Computed values

- (0001)-oriented ilmenite NiO3Ti surface (R-3), 9.0-Å-thick slab: PBEsol (remark: not the ground state) surface energy per unit area 1.3 J/m^2
- (110)-oriented AlSb surface (F-43m), 13.1-Å-thick slab: PBE+D3(BJ) (remark: doubtful: it includes the strain energy of another functional's geometry) surface energy per unit area 0.8 J/m^2
- (100)-oriented CN5Zr6 surface (C2/m), 14.5-Å-thick slab: MACE-MPA-0 (machine-learned potential) surface energy per unit area 2.3 J/m^2
- (100)-oriented Cu2NiSn surface (Pmn21), 8.5-Å-thick slab: MACE-MPA-0 (machine-learned potential) surface energy per unit area 0.9 J/m^2
- (101)-oriented NiZr2 surface (I4/mcm), 4.0-Å-thick slab: PBEsol surface energy per unit area 1.9 J/m^2
- (11-20)-oriented A-type O3Y2 surface (P-3m1), 7.3-Å-thick slab: SevenNet-0 (machine-learned potential) surface energy per unit area 1.3 J/m^2; vs expt.: O3Y2 (cubic, Ia-3): mean surface energy 1.66 J/m² (surface enthalpy)
- (110)-oriented zinc-blende BP surface (F-43m), 11.3-Å-thick slab: WC (remark: doubtful: it includes the strain energy of another functional's geometry) surface energy per unit area 2.2 J/m^2
- (11-20)-oriented CHfNTi surface (R3m), 9.5-Å-thick slab: PBE surface energy per unit area 3.1 J/m^2
- CaAl2C2 (P2/m), (110) surface, 10.0 Å film: PET-MAD-S 1.6 (machine-learned potential) surface energy per unit area 0.5 J/m^2
- (100)-oriented InN6Sc5 surface (C2/m), 14.3-Å-thick slab: PET-MAD-S 1.6 (machine-learned potential) surface energy per unit area 3.0 J/m^2
- (11-20)-oriented AlCuNi surface (P3m1), 4.0-Å-thick slab: PET-OMat-S (machine-learned potential) surface energy per unit area 1.7 J/m^2
- PtNiGeSi (Pmc21), (010) surface, 18.0 Å film: LDA (remark: doubtful: it includes the strain energy of another functional's geometry) surface energy per unit area 2.1 J/m^2
- (010)-oriented AlAs2In2P surface (Cm), 8.4-Å-thick slab: rSCAN (remark: doubtful: it includes the strain energy of another functional's geometry) surface energy per unit area 0.7 J/m^2
- (0001)-oriented D019 Co3Nb surface, 4.1-Å-thick slab: PBE surface energy per unit area 2.5 J/m^2
- (110)-oriented O2Sn surface (I-42d), 6.2-Å-thick slab: PBE surface energy per unit area 0.4 J/m^2
- Ga2AlN3 (Imm2), (010) surface, 9.5 Å film: PBE (remark: doubtful: it includes the strain energy of another functional's geometry) surface energy per unit area 1.8 J/m^2
- VO2 (Pnma), (001) surface, 8.4 Å film: PBEsol surface energy per unit area 1.1 J/m^2
- zinc-blende GaN (F-43m), (110) surface, 8.0 Å film: PBEsol (remark: doubtful: it includes the strain energy of another functional's geometry) surface energy per unit area 2.0 J/m^2
- (100)-oriented IrO2 surface (P42/mnm), 4.5-Å-thick slab: PBEsol surface energy per unit area 2.1 J/m^2
- (001)-oriented FeS4Ti2 surface (C2/m), 10.0-Å-thick slab: LDA (remark: doubtful) surface energy per unit area 1.9 J/m^2
- (11-20)-oriented Cd3MgS2Te2 surface (R3m), 8.7-Å-thick slab: PBEsol surface energy per unit area 0.3 J/m^2
- (001)-oriented PdSi surface (P213), 9.8-Å-thick slab: PBEsol (remark: doubtful: it includes the strain energy of another functional's geometry) surface energy per unit area 0.9 J/m^2
- L12 TiPt3 (Pm-3m), (111) surface, 9.0 Å film: MEAM (force field) surface energy per unit area 2.2 J/m^2
- (100)-oriented CoIrSi2Y surface (I-4m2), 9.9-Å-thick slab: PET-OMat-S (machine-learned potential) surface energy per unit area 2.0 J/m^2